* RbZnSb (space group P63/mmc): HLE17 CBM effective mass 0.06 m₀
* fluorite ThO2, uniaxial strain ∥ [111]: -0.75%: HSE06+BSE (remark: doubtful) lowest direct exciton binding energy 0.521 eV, index of refraction at 589 nm (excitons included) 2.185; vs measured: unstrained ThO2 (Fm-3m): refractive index = 2.17 (at 589 nm)
* Al2SnSe (space group I-42d): DSH calculated E_gap 1.61 eV
* Ba2Y2O5 (space group C2/m), uniaxial strain ∥ [100]: -1.5%: MACE-MPA-0 (machine-learned potential) volume 17.8 A^3/atom
* TiTaMnNi (space group F-43m): RPA@PBEsol (remark: doubtful: it includes the strain energy of another functional's geometry) heat of formation -0.21 eV/atom
* Sr2Al2Si2P3N3 (space group P1): DFT-PBEsol polycrystalline shear modulus in the Voigt-Reuss-Hill approximation 50.86 GPa, Young's modulus (Voigt–Reuss–Hill average) 131.5 GPa, largest normal-mode wavenumber at the simulation cell's Brillouin-zone center 751.5 cm⁻¹, alloy formation enthalpy from the P21 parent compounds SrAlSiN3 and SrAlSiP3 67.38 meV atom⁻¹, VRH Poisson's ratio 0.293, polycrystalline longitudinal sound velocity 7.074 km s⁻¹
* Re2MoS3Se2Te (space group Cm): rVV10 (remark: doubtful: the cell and its end members may not have kept one structure) alloy formation enthalpy from the Cm parent compounds Mo3S3Se2Te and Re3S3Se2Te -5.754 meV atom⁻¹
* HfTi2SnC4 (space group P3m1): SevenNet-0 (machine-learned potential) polycrystalline shear modulus in the Voigt-Reuss-Hill approximation 38.43 GPa, Young's modulus (Voigt–Reuss–Hill average) 105.4 GPa, single-crystal elastic constant C11 228.0 GPa, single-crystal elastic constant C12 154.4 GPa, single-crystal elastic constant C13 109.7 GPa, single-crystal elastic constant C33 130.0 GPa
* BaCaAuSb (space group F-43m): TM heat of formation -0.83 eV/atom
* Au (space group Fm-3m), +1.5% uniaxial strain along [111]: DFT (LDA) basal-plane resistivity scaling figure of merit (ρ0λ) 8.481 10⁻¹⁶ Ω m², ρ × λ parallel to the c axis 8.598 10⁻¹⁶ Ω m²
* Ca2ZrSnN4 (space group P2/m), 2 GPa: HSE12s calculated Eg^dir 2.394 eV
* Sc3GaN4 (space group Cmmm): DFT (r2SCAN) mass density 4.949 g/cc, ⟨dNN⟩ 2.193 Å, a-axis lattice constant 6.217 Å, b lattice parameter 8.975 Å, lattice parameter c 3.135 Å, avg. NN distance at the Ga site (6 neighbors) 2.203 Å